DFT results

Q: What does r²SCAN+rVV10 give for layered hexagonal (held flat) GaN with Ca on 8.33% of the cation sites and Si on 8.33% of the cation sites (clamped to the wurtzite phase's (0001) plane at -2% biaxial strain, one quasi-random Ga40Ca4Si4N48 cell)?
A: The mean q_B(Ga) is 1.64 e, the mean q_B(Ca) is 1.43 e, the mean q_B(Si) is 3.13 e and the mean q_B(N) is -1.75 e.

Task: estimate the r²SCAN+rVV10 result for orthorhombic antipolar ZrO2 (space group No. 61, Pbca) containing gallium on 12.5% of its cation sites and charge-balancing oxygen vacancies on 3.12% of its O sites (in-plane cell vectors of the polar phase's (001) plane scaled by 0% biaxial strain, own orientation of lowest energy, one special quasi-random Zr28Ga4O62 cell).
Answer: mean q_B(Ga) 2.00 e, mean q_B(Zr) 2.68 e and mean q_B(O) -1.34 e

Q: What does r²SCAN+rVV10 give for layered hexagonal (held flat) GaN with Zn on 8.33% of the cation sites and Zr on 8.33% of the cation sites (clamped to the wurtzite phase's (0001) plane at -2% biaxial strain, one quasi-random Ga40Zn4Zr4N48 cell)?
A: The mean q_B(Ga) is 1.68 e, the mean q_B(Zn) is 1.10 e, the mean q_B(Zr) is 2.32 e and the mean q_B(N) is -1.69 e.

Task: estimate the r²SCAN+rVV10 result for Ga,V co-doped antipolar orthorhombic Pbca ZrO2 with 6.25% Ga and 6.25% V on the cation sites (fully relaxed, single Zr28Ga2V2O64 SQS).
Answer: mean q_B(Ga) 2.02 e, mean q_B(Zr) 2.69 e, mean q_B(V) 2.34 e and mean q_B(O) -1.31 e